Calculated properties

[hybrid DFT (HSE06)] alpha-Al2O3 (space group R-3c, #167), Mg_Al–N_O, charge 0, spin 1, about C1 symmetry, nucleus: Al with 5 O at 1.83 to 1.96 Å and 1 N at 1.93 Å, 1.93 Å from the atom with the most spin: ²⁷Al CQ = -3.36 MHz, quadrupolar asymmetry parameter ηQ = 0.66, net spin within the atom's Voronoi cell = 0.003 electrons, s-orbital spin population in the atom's PAW sphere = -0.004 electrons, site-projected net spin of p character (PAW sphere) = -0.003 electrons, d-projected spin magnetization within the atom's PAW sphere = 0.003 electrons
[hybrid DFT (HSE06)] AlN, K_Al defect, charge -1, spin 1/2, about Cs symmetry, nucleus: Al with 4 N at 1.88 to 1.91 Å, 3.19 Å from the atom with the most spin: ²⁷Al CQ = 2.53 MHz, quadrupolar asymmetry parameter ηQ = 0.40, net spin within the atom's Voronoi cell = -0.001 electrons